Simulation summary

GaN (gallium(III) nitride), Al-Mn pair (Al_Ga–Mn_Ga), charge +1, spin 3/2, about C1 symmetry, nucleus: Ga with 4 N at 1.93 to 1.95 Å, 3.24 Å from the atom with the most spin / DD-PBE0 on HSE06 geometries / e²qQ/h for ⁶⁹Ga 7.88 MHz / Voronoi atomic spin population ρ 0.014 electrons
β-gallium(III) oxide, Ir replacing Ga, charge +2, spin 1, on the Ga site with 6 O at a mean 2.00 Å, about Cs symmetry, nucleus: Ga with 4 O at 1.81 to 1.94 Å, 3.39 Å from the atom with the most spin / r²SCAN on HSE06 geometries / e²qQ/h for ⁶⁹Ga 29.6 MHz / Voronoi atomic spin population ρ 0.006 electrons